First-principles data

Ni2CoGe [I4/mmm]
functional: DFT-r2SCAN
ε″ (interband, 0.5 eV): 69
ε″ (interband, 0.75 eV): 73
ε″ (interband, 1 eV): 57
ε″ (interband, 1.25 eV): 39
ε″ (interband, 1.5 eV): 35
ε″ (interband, 2 eV): 25

orthorhombic TiZrAs₂Te₂ [Imm2]
functional: DFT-r2SCAN
shortest As–As bond length: 2.62 Å
nearest-neighbour bond length d(Ti–As): 2.73 Å
nearest-neighbour bond length d(Zr–As): 2.82 Å
nearest-neighbour bond length d(Ti–Te): 2.86 Å

orthorhombic Ta₂CaF₁₁ [Ibam]
functional: DFT-HSE06
calculated bandgap: 0.00 eV

orthorhombic MnNbB₂ [Pnma]
functional: DFT-r2SCAN
largest sphere-integrated spin magnetic moment: 1.64 Bohr magnetons
avg. spin splitting (VBM − 1 eV to VBM): 0.065 eV
avg. spin splitting (CBM to CBM + 1 eV): 0.067 eV
maximum spin polarisation of the current: 23 %
ΔE (lowest non-altermagnetic order minus lowest altermagnetic order): 9.0 meV per magnetic atom

tetragonal RhGaMnO₆ [P4₂nm]
functional: r²SCAN+U
volume scaling exponent of the magnetic moment: 0.76
bulk modulus B: 228 GPa

monoclinic Al₃Ag₇La₂ [P2/m]
functional: DFT-r2SCAN
average volume of lanthanum atoms by Bader partitioning: 23.3 Å3
average volume of silver atoms by Bader partitioning: 21.8 Å3
average volume of aluminum atoms by Bader partitioning: 15.3 Å3

orthorhombic AmCuCsS₃ [Cmcm]
functional: r²SCAN+rVV10
occupied Am 5f band center relative to the Fermi level: -1.08 eV
S 3p electron count per atom (filled states): 4.7
occupied S 3p band center relative to the Fermi level: -2.70 eV

TaIrGe [F-43m]
functional: DFT-r2SCAN
G: 85.8 GPa
modulus of elasticity in tension: 227 GPa
ν: 0.32
density: 13.8 g/cm3
bulk modulus B: 216 GPa
universal anisotropy index (5G_V/GR + KV/KR − 6): 0.35

CuMgMn4O8 [P1]
functional: r²SCAN+U
Cu magnetic moment: -0.65 Bohr magnetons

monoclinic FeCaSi₂O₆ [C2/c]
functional: r²SCAN+U
Fe 3d electron count per atom (filled states): 6.2
Fe 3d-band center vs. VBM (occupied states): -3.41 eV
Si 3p electron count per atom (filled states): 0.9
Si 3p-band center vs. VBM (occupied states): -6.83 eV
O 2p electron count per atom (filled states): 5.2
O 2p-band center vs. VBM (occupied states): -5.08 eV

monoclinic Pb₃Ag₂Se₄ [C2/m]
functional: r²SCAN+rVV10
Se 4p-band center vs. VBM (occupied states): -2.34 eV

hexagonal BiLa₂As [P6₃/mmc]
functional: r²SCAN+rVV10
La 5d electron count per atom (filled states): 1.9
La 4f electron count per atom (filled states): 0.2
occupied La 4f band center relative to the Fermi level: -1.33 eV
Bi 6s electron count per atom (filled states): 1.6
occupied Bi 6s band center relative to the Fermi level: -9.97 eV
Bi 6p electron count per atom (filled states): 3.7

trigonal CeFr₂Cl₆ [P-3m1]
functional: r²SCAN+U
cell volume per atom: 34.5 Å^3/atom

Sr3Rh2Cu [R-3c]
functional: DFT-r2SCAN
electric field gradient Vzz at Cu: -3.22 ×10²¹ V/m²
(Vxx − Vyy)/Vzz at the Cu site: 0.00
magnitude of e²qQ/h at the Cu site: 17.1 MHz
position of the highest-frequency peak in the copper NQR spectrum: 8.56 MHz

rhombohedral InRh₂Ba [R-3m]
functional: DFT-r2SCAN
B0: 67 GPa

tetragonal Pu₃Fe₂N₆ [I4/mmm]
functional: DFT-r2SCAN
nearest-neighbour bond length d(Fe–N): 1.81 Å
nearest-neighbour bond length d(Pu–N): 2.27 Å